Computed values

formula & symmetry & system & method & remark & result \\
\hline
Pb$_3$Y & Pm$\bar{3}$m, #221 & r2SCAN structure & PBEsol + Boltzmann transport with a constant mean free path & the same calculation in r2SCAN missed its lab check & apparent Hall density at T = 295 K based on the magnitude of the average R$_H$ 2.36 ×10²² cm⁻³; Hall mobility per nm of mean free path at 295 K 2.58 cm2/V·s \\
oxygen interstitial defect in amorphous In-Ga-Zn oxide of metal composition In:Ga:Zn = 2:1:2 & - & charge -1, with O bonded to Zn at 1.94 Å, Zn at 1.96 Å, In at 2.48 Å & r2SCAN & a learned potential made the glass; a lower form of another sort isn't counted & AIM charge q(O) of that atom -0.96 e \\
bare Mo(110) & - & Cl atom (in AlCl; bonded to Al) of reacted AlCl3 (split into AlCl (on Mo) and 2 × Cl (on Mo)), coverage 0.89 per nm² & r2SCAN on r2SCAN+rVV10 geometries & other products may be lower; a charge-transfer final state, so the main line may lie higher & net Bader charge of the core-ionized chlorine atom, core-hole charge included -0.07 e; Bader electrons gained by the adsorbate upon core-hole creation (overestimates the charge transfer) 0.91 \\
the reaction CH3CHC* → CH2CHC* + H* on Mo/N-terminated β-Mo2N(001) & - & - & rev-vdW-DF2 & this method missed its lab check & activation energy from the adsorbed reactant 0.74 eV \\
V_O in low-density a-InGaZnO$_4$ (5.24 g/cm³) & - & 168-atom sample no. 5, Fermi level at the conduction band minimum, against ½O2 & HSE06 (relaxed in HSE06) & a learned potential made the glass; not checked against measurements; corrected for the glass's own relaxation & lowest defect formation energy over all sites, charge state +2 2.12 eV \\
ScAl$_2$ & Fd$\bar{3}$m, #227 & scandium-on-aluminum-site plus aluminum monovacancy pair & r2SCAN & this method missed its lab check on diffusion in compounds & E$_m$ 1.13 eV; activation energy for diffusion (formation + migration), stoichiometric crystal at 300 °C 3.86 eV \\
one Fe atom on suspended single-layer 1H-WS$_2$ with two adjacent S2 double vacancies, each an empty column & - & - & HSE06+rVV10 on r2SCAN+rVV10 geometries & not checked against measurements; assumes that the spin changes freely & penetration barrier through the sheet from the landing site 2.91 eV \\
H$_2$O$_2$ on the bare (110) surface of rutile TiO$_2$ & - & coverage 0.87 per nm², intact & r2SCAN+rVV10 & depends on the slab's thickness & adsorbate binding energy E$_b$ (more negative = stronger binding) -1.24 eV \\
gas-phase electron-impact dissociative ionization e + SiHFClI → SiHClI⁺ + F + 2e & - & - & r2SCAN-D4//ωB97X-D3(BJ) & not checked against measurements & 0 K thermochemical threshold energy 13.99 eV \\
gas-phase ligand exchange Hf(N(CH3)2)4 + BH3 → HfH(N(CH3)2)3 + BH2N(CH3)2 & - & - & PW6B95-D3(BJ)//ωB97X-D3(BJ) & not checked against measurements & enthalpy of reaction at 298 K -78.9 kJ/mol \\
Ru(10$\bar{1}$0) with one Ru atom 4.6 Å below the surface replaced by Pt & - & - & BEEF-vdW on rescaled rev-vdW-DF2 geometries & the same calculation in rev-vdW-DF2 missed its lab check on pure metals & Pt_Ru defect formation energy with chemical potentials from solid Pt and solid Ru -0.02 eV \\
H-covered Ge(111) & - & reaction GeH3(g) + H* → GeH4(g) (abstraction by a radical) at a surface Ge atom, 1.25 nm² cell & r2SCAN+rVV10 & - & zero-point vibrational contribution to the activation energy out of the adsorbed precursor state -0.04 eV; zero-point correction to E$_{TS}$, with the separated reactants as the zero of energy -0.01 eV; ZPE shift of the initial-state adsorption energy (before reaction) 0.03 eV; zero-point vibrational contribution to the energy of reaction, from isolated reactants to isolated products 0.06 eV \\